Calculated properties

HfTaW2Si2 in Fmm2, neutral Hf vacancy defect, 36-atom cell, from the pure elements / HSE06 (remark: doubtful: it includes the strain energy of another functional's geometry) / defect formation energy: 2.50 eV
In6GaNAs6 in P1, neutral As-on-In antisite (site 3 of 6), 42-atom cell, from the pure elements / r2SCAN (remark: doubtful: it includes the strain energy of another functional's geometry) / defect formation energy: 1.93 eV
Pd2Sn in P-62m, neutral Sn vacancy defect (9-fold site), 27-atom cell, Sn-rich / PBEsol / defect formation energy: 2.91 eV
Ti2SnN in P63/mmc, neutral Ti vacancy, 32-atom cell, from the pure elements / AM05 (remark: doubtful: it includes the strain energy of another functional's geometry) / defect formation energy: 2.50 eV
SrAgIn2 in Cmcm, neutral In-on-Sr antisite, 32-atom cell, from the pure elements / PBEsol / defect formation energy: 1.52 eV
RhPdNi2Ge2 in P4mm, neutral Pd-on-Ge antisite (next to 4 Ni, 4 Pd and 1 Rh), 24-atom cell, from the pure elements / r2SCAN+rVV10 / defect formation energy: 3.04 eV
Mg6Ag2Ga in P-3m1, neutral Ag vacancy defect, 36-atom cell, from the pure elements / LAK (remark: doubtful: it includes the strain energy of another functional's geometry) / defect formation energy: 0.71 eV
CuRhSiS4 in Imma, neutral Si interstitial, 56-atom cell, from the pure elements / r2SCAN / defect formation energy: 3.06 eV